Formula & Space group & Theory & Result & expt. \\
\hline
PdH2Br6 & C2/c & r2SCAN+rVV10 shifted to the HSE06 gap & long-wavelength index of refraction 2.52; high-frequency relative permittivity 6.37; 589 nm refractive index 4.09; Δn(λ → ∞) 0.552; birefringence Δn at 589 nm 2.293; optical absorption edge at 1 μm⁻¹ (direct transitions only) 1.93 eV & - \\
zinc oxide (ZnO) & Pbca & r2SCAN shifted to the HSE06 gap & long-wavelength index of refraction 1.91; high-frequency relative permittivity 3.65; 589 nm refractive index 2.00; Δn(λ → ∞) 0.028; birefringence Δn at 589 nm 0.054; optical absorption edge at 1 μm⁻¹ (direct transitions only) 2.60 eV & ZnO (2H, P63mc): electronic permittivity = 3.72; ZnO (P63mc): refractive index = 1.99 (powder, at 589 nm, average index); ZnO (zincite, P63mc): size of the birefringence = 0.016 (at 589 nm, natural crystal, 99.63% ZnO) \\
Zn$_2$Rb$_6$O$_5$ & C2/m & r2SCAN shifted to the HSE06 gap & long-wavelength index of refraction 1.74; high-frequency relative permittivity 3.02; 589 nm refractive index 1.80; Δn(λ → ∞) 0.075; birefringence Δn at 589 nm 0.112; Abbe number 14 & - \\
KLiRuBr6 & P312 & r2SCAN+rVV10 shifted to the HSE06 gap & long-wavelength index of refraction 2.10; high-frequency relative permittivity 4.42; 589 nm refractive index 2.30; Δn(λ → ∞) 0.067; birefringence Δn at 589 nm 0.472; optical absorption edge at 1 μm⁻¹ (direct transitions only) 1.58 eV & - \\
C$_6$H$_8$ClNO$_2$ & P$\bar{1}$ & r2SCAN+rVV10 shifted to the HSE06 gap & long-wavelength index of refraction 1.77; high-frequency relative permittivity 3.14; 589 nm refractive index 1.82; Δn(λ → ∞) 0.332; birefringence Δn at 589 nm 0.389; Abbe number 22 & - \\
AuKRbI & R3m & r2SCAN+rVV10 shifted to the HSE06 gap & long-wavelength index of refraction 1.94; high-frequency relative permittivity 3.75; 589 nm refractive index 2.06; Δn(λ → ∞) 0.005; birefringence Δn at 589 nm 0.018; Abbe number 9.6 & - \\
NaSi2BO6 & C2/c & r2SCAN shifted to the HSE06 gap & long-wavelength index of refraction 1.55; high-frequency relative permittivity 2.39; 589 nm refractive index 1.55; Δn(λ → ∞) 0.015; birefringence Δn at 589 nm 0.015; Abbe number 90 & - \\
PbSrSiO$_4$ & P2$_1$2$_1$2$_1$ & r2SCAN shifted to the HSE06 gap + SOC & long-wavelength index of refraction 1.96; high-frequency relative permittivity 3.85; 589 nm refractive index 2.01; Δn(λ → ∞) 0.035; birefringence Δn at 589 nm 0.046; Abbe number 26 & - \\
K3Ac(BO3)2 & P-3m1 & r2SCAN shifted to the HSE06 gap & long-wavelength index of refraction 1.62; high-frequency relative permittivity 2.63; 589 nm refractive index 1.64; Δn(λ → ∞) 0.027; birefringence Δn at 589 nm 0.029; Abbe number 57 & - \\
Rh$_2$Rb$_3$Br$_9$ & P6$_3$/mmc & r2SCAN+rVV10 shifted to the HSE06 gap & long-wavelength index of refraction 2.05; high-frequency relative permittivity 4.20; 589 nm refractive index 2.17; Δn(λ → ∞) 0.034; birefringence Δn at 589 nm 0.043; optical absorption edge at 1 μm⁻¹ (direct transitions only) 2.63 eV & - \\
RbSbSeS & P$\bar{1}$ & r2SCAN+rVV10 shifted to the HSE06 gap & long-wavelength index of refraction 2.42; high-frequency relative permittivity 5.85; 589 nm refractive index 2.71; Δn(λ → ∞) 0.647; birefringence Δn at 589 nm 0.954; optical absorption edge at 1 μm⁻¹ (direct transitions only) 2.36 eV & - \\
U$_2$LaO$_6$ & P2$_1$ & r2SCAN+U shifted to the HSE06 gap & long-wavelength index of refraction 2.30; high-frequency relative permittivity 5.28; 589 nm refractive index 2.79; Δn(λ → ∞) 0.181; birefringence Δn at 589 nm 0.617; optical absorption edge at 1 μm⁻¹ (direct transitions only) 1.82 eV & - \\
C$_{30}$H$_{44}$N$_2$O$_4$ & P$\bar{1}$ & r2SCAN+rVV10 shifted to the HSE06 gap & long-wavelength index of refraction 1.81; high-frequency relative permittivity 3.29; 589 nm refractive index 1.97; Δn(λ → ∞) 0.570; birefringence Δn at 589 nm 0.897; optical absorption edge at 1 μm⁻¹ (direct transitions only) 2.95 eV & - \\
IrZnLa$_2$O$_6$ & P2$_1$/c & r2SCAN shifted to the HSE06 gap & long-wavelength index of refraction 2.50; high-frequency relative permittivity 6.24; 589 nm refractive index 1.67; Δn(λ → ∞) 0.144; birefringence Δn at 589 nm 0.268; optical absorption edge at 1 μm⁻¹ (direct transitions only) 1.47 eV & - \\
NpGd$_3$O$_4$Br$_4$ & Amm2 & r2SCAN+rVV10 shifted to the HSE06 gap & long-wavelength index of refraction 2.03; high-frequency relative permittivity 4.12; 589 nm refractive index 2.07; Δn(λ → ∞) 0.087; birefringence Δn at 589 nm 0.099; Abbe number 30 & - \\
C$_{16}$H$_{14}$IN$_3$O$_2$ & P1 & r2SCAN+rVV10 shifted to the HSE06 gap & long-wavelength index of refraction 1.84; high-frequency relative permittivity 3.40; 589 nm refractive index 1.91; Δn(λ → ∞) 0.400; birefringence Δn at 589 nm 0.463; Abbe number 18 & - \\